Simulation summary

Compound	Space group	System	Method	Result
Re1 Se1 Te1	-	2D sheet	DFT (PBEsol)	near-Fermi-level density of states (DOS, window half-width ≈ 0.2 eV) 0.863 states/eV per atom
Al2 La1 O6 Y1	P4/mmm, #123	-	DFT (PBEsol)	cell volume per atom 10.4 Å^3/atom
MoGe3	Pm-3n	-	PET-OMat-S (machine-learned potential)	cell volume per atom 16.1 Å^3/atom
Ni2 Pt1 Ru1	R$\bar{3}$m, #166	-	DFT (PBEsol)	formation energy from the elements 0.05 eV atom⁻¹